Calculated properties

When Pd grown at 0.01 ML/s on Pd(100) held at 445 K is calculated with PBE barriers and bonds in kinetic Monte Carlo, the log₁₀(N_isl/cm⁻²) is 12.02 and the relative exposed seed area (1 ML deposited) is 5.33 %.